DFT results

r²SCAN molecular dynamics gives the recoil ejection of Ti from the surface of TiN(100) slab, bare before N was replaced by 2 O at 8.4 per nm² (Ti atom 0.61 Å below the topmost atom, with 4 Ti-O bonds to the surface, 15.6 eV recoil along the outward surface normal, 0.71 nm² cell, 0 K, single trajectory) a restoring force on Ti at 64.12 fs of 1.81 eV/Å, a restoring force on Ti at 80.74 fs of 1.27 eV/Å, a restoring force on Ti at 97.58 fs of 0.67 eV/Å, a restoring force on Ti at 120.04 fs of 0.59 eV/Å, a restoring force on Ti at 142.49 fs of 0.41 eV/Å and a restoring force on Ti at 167.75 fs of 0.21 eV/Å.